Compound; Symmetry; Method; Result
cubic Au2MgLi; Fm-3m, no. 225; r2SCAN; "width of the hyperbolic range of photon energy 0.00 eV; chroma C* 1; lightness L* 94; redness a* -1; yellowness b* 0.00; least plasma energy over polarisations 8.37 eV"
orthorhombic Sn2Zr; Fddd, no. 70; r2SCAN+rVV10; "width of the hyperbolic range of photon energy 0.00 eV; chroma C* 2; lightness L* 78; redness a* 0.00; yellowness b* -2; least plasma energy over polarisations 4.55 eV"
orthorhombic CdPt2Sr2; Immm, no. 71; r2SCAN; "width of the hyperbolic range of photon energy 0.00 eV; chroma C* 3; lightness L* 71; redness a* -3; yellowness b* 1; least plasma energy over polarisations 3.69 eV"
trigonal Al2YGe2; P-3m1, no. 164; r2SCAN; "width of the hyperbolic range of photon energy 0.51 eV; chroma C* 2; lightness L* 72; redness a* -1; yellowness b* -2; least plasma energy over polarisations 1.83 eV"
ScNi2Ga; Fm-3m; r2SCAN; "width of the hyperbolic range of photon energy 0.00 eV; chroma C* 11; lightness L* 76; redness a* -5; yellowness b* 10; least plasma energy over polarisations 5.38 eV"
monoclinic Zn3Ni2Y4; P2/m, no. 10; r2SCAN; "width of the hyperbolic range of photon energy 0.00 eV; chroma C* 3; lightness L* 78; redness a* 1; yellowness b* 3; least plasma energy over polarisations 2.82 eV"
tetragonal Ba2As; I4/mmm, no. 139; r2SCAN+rVV10; "width of the hyperbolic range of photon energy 0.44 eV; chroma C* 5; lightness L* 64; redness a* -1; yellowness b* -5; least plasma energy over polarisations 0.50 eV"
Ti2CCl2 MXene; -; r2SCAN+rVV10; "width of the hyperbolic range of photon energy 0.98 eV; chroma C* 14; lightness L* 57; redness a* 12; yellowness b* 7; least plasma energy over polarisations 0.24 eV"
cubic InAgMg2; Fm-3m, no. 225; r2SCAN; "width of the hyperbolic range of photon energy 0.00 eV; lightness L* 91; least plasma energy over polarisations 7.48 eV"
NiBe5B2; I4/mcm; r2SCAN; "width of the hyperbolic range of photon energy 0.00 eV; chroma C* 9; lightness L* 80; redness a* -1; yellowness b* 9; least plasma energy over polarisations 4.99 eV"
trigonal Sn5Sb4Te3; P3m1, no. 156; r2SCAN+rVV10; "width of the hyperbolic range of photon energy 0.00 eV; chroma C* 2; lightness L* 90; redness a* -1; yellowness b* -2; least plasma energy over polarisations 4.05 eV"
trigonal Zn8BN; P3m1, no. 156; r2SCAN; "width of the hyperbolic range of photon energy 0.23 eV; chroma C* 9; lightness L* 83; redness a* 2; yellowness b* 9; least plasma energy over polarisations 1.07 eV"
tetragonal BiAcTe; I4/mmm, no. 139; r2SCAN; "width of the hyperbolic range of photon energy 1.41 eV; chroma C* 20; lightness L* 54; redness a* 17; yellowness b* -10; least plasma energy over polarisations 1.08 eV"
CuAu2Zn; Fm-3m; r2SCAN; "width of the hyperbolic range of photon energy 0.00 eV; chroma C* 31; lightness L* 92; redness a* 3; yellowness b* 31; least plasma energy over polarisations 9.43 eV"
rhombohedral Lu3N2; R-3m, no. 166; r2SCAN; "width of the hyperbolic range of photon energy 0.00 eV; chroma C* 12; lightness L* 58; redness a* 8; yellowness b* 9; least plasma energy over polarisations 2.23 eV"
trigonal Ta2Hf2Ca5N8; P-3m1, no. 164; r2SCAN+rVV10; "width of the hyperbolic range of photon energy 0.00 eV; chroma C* 17; lightness L* 48; redness a* 5; yellowness b* -16; least plasma energy over polarisations 1.05 eV"
ScAgGe; P-62m; r2SCAN; "width of the hyperbolic range of photon energy 0.00 eV; chroma C* 1; lightness L* 76; redness a* -1; yellowness b* 0.00; share of sunlight that a flat surface absorbs 49 %"
orthorhombic Th2CsS6; Immm, no. 71; r2SCAN+rVV10; "width of the hyperbolic range of photon energy 1.62 eV; chroma C* 10; lightness L* 57; redness a* 1; yellowness b* 10; least plasma energy over polarisations 0.05 eV"
AuSb7Te; P3m1; r2SCAN; "width of the hyperbolic range of photon energy 0.00 eV; chroma C* 1; lightness L* 89; redness a* 0.00; yellowness b* 1; least plasma energy over polarisations 3.80 eV"
hexagonal SnGaCa; P6_3/mmc, no. 194; r2SCAN; "width of the hyperbolic range of photon energy 0.00 eV; chroma C* 1; lightness L* 81; redness a* 0.00; yellowness b* 0.00; least plasma energy over polarisations 1.60 eV"
cubic PtNaSb; F-43m, no. 216; r2SCAN; "width of the hyperbolic range of photon energy 0.00 eV; chroma C* 36; lightness L* 84; redness a* 1; yellowness b* 36; least plasma energy over polarisations 6.30 eV"
cubic Au5Sr; F-43m, no. 216; r2SCAN; "width of the hyperbolic range of photon energy 0.00 eV; chroma C* 5; lightness L* 79; redness a* 5; yellowness b* 0.00; least plasma energy over polarisations 4.33 eV"
cubic CdSr; Pm-3m, no. 221; r2SCAN; "width of the hyperbolic range of photon energy 0.00 eV; chroma C* 2; lightness L* 82; redness a* -2; yellowness b* 1; least plasma energy over polarisations 5.19 eV"
Ba2SnBi2; Immm; r2SCAN+rVV10; "width of the hyperbolic range of photon energy 0.00 eV; chroma C* 2; lightness L* 76; redness a* 1; yellowness b* -1; least plasma energy over polarisations 1.74 eV"